Calculated properties

Crystal	Case	Theory	Remark	ALD process window, max. temperature (50–400 °C scanned) [°C]
two-step iridium thermal ALD on an Ir(111) substrate with an Ir(hfacac)(CO)$_2$–O$_2$ pulse sequence	doses: 10 Pa for 2 s then 100 Pa for 10 s, with 5 s purges, hfac: hexafluoroacetylacetonate	a mean-field microkinetic model on rev-vdW-DF2 (worse than guessing on published processes)	this model missed its lab check; the model has no sink for the precursor's carbon, so any that stays limits growth; no sign that the precursor is stable; rests on which adsorbates are assumed to crowd each other; the precursor may go on decomposing, so the real window may end far lower; near this end, the outcome rests on a by-product's vapour pressure, which is very unsure; near this end, etching may be this functional's error	375
thermal ALD of Rh on Rh(100) from [RhCl(CO)2]2, then B2H6	doses: 10 Pa for 2 s then 100 Pa for 10 s, with 5 s purges	a mean-field microkinetic model on RPBE//rev-vdW-DF2 (worse than guessing on published processes)	this model missed its lab check; the model has no sink for the precursor's carbon, so any that stays limits growth; no sign that the precursor is stable; saturation is unsure, as dense layers rebuild the surface; near this end, growth counts as unlimited only by its amount, and may be saturated	75
thermal Ru ALD on Ru(10$\bar{1}$1) using a Ru(EtCp)2/O$_2$/H$_2$ pulse sequence	doses: 10 Pa for 2 s then 100 Pa for 10 s then 100 Pa for 10 s, with 5 s purges	a mean-field microkinetic model on rev-vdW-DF2 (worse than guessing on published processes)	this model missed its lab check; the model has no sink for the precursor's carbon, so any that stays limits growth; no sign that the precursor is stable; saturation is unsure, as dense layers rebuild the surface; the precursor may go on decomposing, so the real window may end far lower; the film may be impure	400
thermal ALD of Mo on Mo(111) from MoH2Cp2, then O2, then H2	doses: 10 Pa for 2 s then 100 Pa for 10 s then 100 Pa for 10 s, with 5 s purges	a mean-field microkinetic model on RPBE//rev-vdW-DF2 (worse than guessing on published processes)	this model missed its lab check; the precursor already loosens a ligand as it lands; the model has no sink for the precursor's carbon, so any that stays limits growth; no sign that the precursor is stable; saturation is unsure, as dense layers rebuild the surface; near this end, the outcome rests on a by-product's vapour pressure, which is very unsure; near this end, the cycles swing, perhaps falsely, and their mean is taken; near this end, etching may be this functional's error	325